Task: estimate the r²SCAN+rVV10 result for the reaction PH3 → PH2* + H* (with the H going to the surface's O) on a-Al2O3 with a surface OH coverage of 7.2 per nm² (simulation cell cross-section 1.11 nm²) (remark: not checked against measurements; one patch of a glass that a learned potential made; other bonds change too; the slab has a lower form).
Answer: reaction energy (from the separated reactants to the adsorbed products) 0.09 eV

Task: estimate the rev-vdW-DF2 result for the surface reaction CH3N(CH2)CH2_ads → CH3N(CH)CH2_ads + H_ads on single-crystal Mo(110) (remark: not checked against measurements).
Answer: reaction energy (each species adsorbed separately) -0.39 eV